Computed values

We ran PBEsol ΔSCF on r²SCAN+rVV10 geometries on a surface Ge atom (bonded to 3 Ge, and to O of the adsorbate; 0.7 Å below the adsorbate-free surface's top heavy atom) beside intact adsorbed H2O on p(2×2) asymmetric-dimer reconstruction of clean Ge(100) (at a coverage of 0.78/nm²) (remark: a 3p hole stands in for the 3d one) and found that its Ge 3d5/2 BE (vs. E_vac of the adsorbate-free surface, one-point calibration to experiment) is 34.25 eV and its Ge 3d5/2 core-level shift with respect to the substrate line is 0.43 eV.